Computed values

[PET-OMat-S (machine-learned potential)] YFeIn₅ (space group P4/mmm, no. 123), neutral antisite Y on the Fe sublattice, 28-atom host supercell, chemical potentials taken from the elemental phases: E_form = 0.44 eV